ordered GeS0.25Se0.75 [Pm], Al-on-Ge substitution (site 4 of 4), 25% Al / r2SCAN+rVV10 (remark: doubtful: two programs disagree under rev-vdW-DF2) / ΔV/V (per-atom volumes): -1.475 %
tetragonal tungsten(VI) oxide [P4/ncc], Ta-on-W substitution, 1 in 8 / PBEsol (remark: doubtful) / ΔV/V (per-atom volumes): 3.445 %
manganese(II) sulfide [R-3m], Sb-on-S substitution, 1 in 14 / PBEsol (remark: doubtful) / ΔV/V (per-atom volumes): -0.141 %